Calculated properties

Ga1 In1 N3 Sc1 (space group P21/m)
functional: PBE
calculated electronic band gap: 1.44 eV

D0a NbNi3 (100) surface, 8.5 Å slab
functional: PBE
surface energy: 2.14 J/m^2